DFT results

crystal; symmetry; system; functional; remark; result
trigonal ordered Ba0.5Sr0.5Mg2As2; P-3m1, trigonal; -; PET-MAD-S 1.6 (machine-learned potential); without LO-TO splitting; highest-frequency Γ mode without LO–TO splitting 296 cm^-1
tetragonal calcium tin oxide; P4mm, tetragonal; -; PBE0@PBE; -; calculated lowest direct band-gap energy E_dir 5.060 eV
Zn3SeTe2; P3m1; -2% biaxial strain in the (0001) plane; r2SCAN meta-GGA; -; "unit cell dimension a 4.130 Å; length of lattice vector c 20.98 Å; mass per unit volume 5.683 g/cm^3; mean nearest-neighbour (NN) spacing 2.537 Å; distance from tellurium to the closest atom in its first coordination shell 2.585 Å; maximum first-shell Te–neighbour separation r_max 2.643 Å"
tetragonal bismuth oxyselenide; I4/mmm, tetragonal; +1.2% equibiaxial strain in (110); PET-OMAD-S (machine-learned potential); without LO-TO splitting; highest-frequency Γ mode without LO–TO splitting 420 cm^-1